Simulation summary

| formula | space group | functional | result |
|---|---|---|---|
| C₃₀H₂₈N₂NiS₄ | P1̄ | r2SCAN+rVV10 shifted to the HSE06 gap | refractive index at long wavelengths 1.83; electronic permittivity 3.35; refractive index at 589 nm 1.88; birefringence at long wavelengths 0.302; birefringence at 589 nm 0.342; Abbe number 23 |
| ordered Zr₀.₂₅Ti₀.₇₅As | P3m1 | r²SCAN | permittivity at 633 nm (ε1) 1.9; permittivity at 633 nm (ε2) 16 |
| V₂Mn₃Ga | Cmmm | r²SCAN | permittivity at 633 nm (ε1) 8.7; permittivity at 633 nm (ε2) 21 |
| MnPdF6 | R-3 | r2SCAN+U | mean Bader charge (Mn) 1.87 e; mean Bader charge (Pd) 1.83 e; mean Bader charge (F) -0.62 e |
| Ca₂NiTa₂O₈ | C2/c | HSE06 | calculated band gap 4.79 eV |
| Ba₂La₂MgTi₃O₁₂ | R3̄m | r²SCAN | gap slope with pressure 9.8 meV/GPa; calculated gap slope with log volume -1.69 eV; calculated least direct gap slope with log volume -1.69 eV; hydrostatic bulk modulus 172 GPa |
| BaMnRuAs₂ | I4̄m2 | HSE06 | calculated band gap 0.00 eV |
| AcAmN₂ | R3̄m | r²SCAN | field gradient Vzz (Ac) -26.5 ×10²¹ V/m²; field gradient's asymmetry (Ac) 0.00; field gradient Vzz (N) -0.28 ×10²¹ V/m²; field gradient's asymmetry (N) 0.00; quadrupole coupling size (N) 0.139 MHz; highest NQR line (N) 0.104 MHz |
| Na₂TiGeS₅ | Cmc2₁ | r²SCAN | nearest neighbours (Ge–S) 2.13 Å; nearest neighbours (Ti–S) 2.18 Å; nearest neighbours (Na–S) 2.83 Å |
| La2AuGaSe5 | Cmc21 | r2SCAN + spin-orbit coupling | valence spin splitting 7 meV; valence spin splitting coefficient α 0.35 eV Å; conduction spin splitting 0.00 meV; conduction spin splitting coefficient α 0.08 eV Å |
| ordered Rb₁.₅Na₀.₅TlCl₃ | C2/m | r2SCAN+rVV10 | field gradient Vzz (Na) 0.093 ×10²¹ V/m²; field gradient's asymmetry (Na) 0.85; quadrupole coupling size (Na) 0.233 MHz; highest NQR line (Na) 0.130 MHz; field gradient Vzz (Tl) 3.67 ×10²¹ V/m²; field gradient's asymmetry (Tl) 0.13 |
| Ca2Mn2N3 | C2/m | r²SCAN | reflectance (450 nm) 34 %; reflectance (550 nm) 36 %; reflectance (633 nm) 40 %; reflectance (650 nm) 40 % |